Simulation summary

Calculations on Ta2O5 (space group Cmmm) (+2% biaxial strain in the (100) plane) with RPBE yield an energy relative to the unstrained cell of 15.30 meV/atom and a mean in-plane stress, positive in tension of 8.455 GPa.
Calculations on InGaO3 (space group R3c) with GGA-PBE yield a formation energy of -1.66 eV per atom.
With PET-OMAD-S+D3(BJ) (machine-learned potential), we obtain for Mo$_2$SSe$_2$Te (space group P3m1, No. 156) (under 8 GPa) a volume of 17.5 Å³ per atom.
Calculations on Sn2Ge3SSe4 (space group Cm) (+0.5% biaxial strain in the (001) plane) with r²SCAN yield an energy relative to the unstrained cell of 0.354 meV/atom and a mean in-plane stress, positive in tension of 0.502 GPa.